DFT results

Crystal & Case & Theory & Remark & Thermochemical threshold energy at 0 K [eV] \\
\hline
the gas-phase dissociative ionization e⁻ + RuMeCl3 → RuMeCl2⁺ + Cl + 2 e⁻ & - & CCSD(T)//ωB97X-D3(BJ) & not checked against measurements; some of this molecule's thresholds have a large triples correction; a ground state's spin is unsure & 11.68 \\
gas-phase dissociative ionization e⁻ + SeCl(NEtMe) → Se(NEtMe) + Cl⁺ + 2 e⁻ & - & PBE0-D3(BJ)//ωB97X-D3(BJ) & not checked against measurements & 15.55 \\
the gas-phase dissociative electron attachment e⁻ + MoH2Cl4 → MoH2Cl3 + Cl⁻ & - & CCSD(T)//ωB97X-D3(BJ) & not checked against measurements; some of this molecule's thresholds have a large triples correction; the neutral has a lower form & -1.59 \\
gas-phase dissociative electron attachment e⁻ + Mg(iPr-amd) → Mg + iPr-amd⁻ & iPr-amd: N,N'-diisopropylacetamidinato & r²SCAN-D4//ωB97X-D3(BJ) & not checked against measurements & 0.85 \\
polar dissociation of an isolated SbHF2 molecule to SbHF⁺ and F⁻ by electron impact & - & CCSD(T)//ωB97X-D3(BJ) & not checked against measurements & 9.98 \\
gas-phase reaction e + TeO2Cl2 → TeO2Cl + Cl⁺ + 2e & - & PBE0-D3(BJ)//ωB97X-D3(BJ) & not checked against measurements & 15.18 \\
the gas-phase dissociative ionization e⁻ + FeBr2(CO)2 → FeBr(CO)2⁺ + Br + 2 e⁻ & - & ωB97M-V//ωB97X-D3(BJ) & not checked against measurements & 10.49 \\
H⁻ + CH2CFCH2 channel in DEA to gaseous CH3CF=CH2 & parent molecule: 2-fluoropropene & r²SCAN-D4//ωB97X-D3(BJ) & not checked against measurements & 2.84 \\
formation of the SiCl3SiCl2SiCl2⁺/Cl⁻ ion pair (cation rearranged) in electron collisions with free Si3Cl8 molecules & parent molecule: octachlorotrisilane & PBE0-D3(BJ)//ωB97X-D3(BJ) & not checked against measurements & 7.91 \\
dissociative attachment process e + HfCl2 → Cl⁻ + HfCl in the gas phase & - & PBE0-D3(BJ)//ωB97X-D3(BJ) & not checked against measurements & 1.73 \\
gas-phase ion-pair formation e⁻ + SiF3(SMe) → SiF2(SMe)⁺ + F⁻ + e⁻ & - & ωB97M-V//ωB97X-D3(BJ) & not checked against measurements & 10.97 \\
the gas-phase dissociative ionization e⁻ + PH(NMe2) → P(NMe2)⁺ + H + 2 e⁻ & - & ωB97M-V//ωB97X-D3(BJ) & not checked against measurements & 9.97 \\
the gas-phase dissociative electron attachment e⁻ + Si(OMe)3(StBu) → Si(OMe)3⁻ + StBu & - & r²SCAN-D4//ωB97X-D3(BJ) & not checked against measurements & 2.62 \\
the gas-phase ion-pair formation e⁻ + Se(NH2)(NEtMe) → Se(NH2)⁻ + NEtMe⁺ (rearranged) + e⁻ & - & r²SCAN-D4//ωB97X-D3(BJ) & not checked against measurements & 5.79 \\
dissociative attachment of an electron to an isolated GeF4(thf) molecule to give GeF3(thf) and an atomic fluorine anion & thf: tetrahydrofuran & r²SCAN-D4//ωB97X-D3(BJ) & not checked against measurements & 1.92 \\
dissociative attachment of a free electron to NHBr (gas phase, products NH⁻ and Br) & - & r²SCAN-D4//ωB97X-D3(BJ) & not checked against measurements & 1.99 \\